HSE06 run on zircon-type ZrSiO4, K hopping between interstitial positions, charge state +1 finished: migration barrier (along [0 0 1]) = 0.03 eV